Computed values

HSE06+SOC predicts that holes in orthorhombic Bi2OSe2 (Cmc2_1, #36) has a Seebeck coefficient at 900 K (doping 1e+18 per cm³) of 393 μV/K, a Seebeck coefficient at 900 K (doping 1e+19 per cm³) of 456 μV/K, a Seebeck coefficient at 900 K (doping 1e+20 per cm³) of 270 μV/K and a Seebeck coefficient at 900 K (doping 1e+21 per cm³) of 125 μV/K.
r2SCAN+SOC predicts that holes in NH4BePO4 (Pna21) has a Seebeck coefficient at 900 K (doping 1e+18 per cm³) of 802 μV/K, a Seebeck coefficient at 900 K (doping 1e+19 per cm³) of 604 μV/K, a Seebeck coefficient at 900 K (doping 1e+20 per cm³) of 405 μV/K and a Seebeck coefficient at 900 K (doping 1e+21 per cm³) of 208 μV/K.
r2SCAN+SOC gives holes in InB5O8(OH)2 (C2) (remark: The holes are so heavy that they may hop rather than move in bands, which the calculation assumes) a Seebeck coefficient at 900 K (doping 1e+18 per cm³) of 866 μV/K, a Seebeck coefficient at 900 K (doping 1e+19 per cm³) of 668 μV/K, a Seebeck coefficient at 900 K (doping 1e+20 per cm³) of 469 μV/K and a Seebeck coefficient at 900 K (doping 1e+21 per cm³) of 270 μV/K.
r2SCAN+SOC predicts that holes in orthorhombic KCa4(BO3)3 (Ama2, #40) has a Seebeck coefficient at 900 K (doping 1e+18 per cm³) of 765 μV/K, a Seebeck coefficient at 900 K (doping 1e+19 per cm³) of 567 μV/K, a Seebeck coefficient at 900 K (doping 1e+20 per cm³) of 368 μV/K and a Seebeck coefficient at 900 K (doping 1e+21 per cm³) of 166 μV/K.